First-principles data

| compound | space group | method | result |
|---|---|---|---|
| AuInTe2 | P3m1, trigonal | GGA-PBE | density of states within about 0.2 eV of the Fermi energy 0.226 states/eV per atom |
| Ti7WC4 | R3m, rhombohedral | optB88-vdW | density of states within about 0.4 eV of the Fermi energy 0.645 states/eV per atom |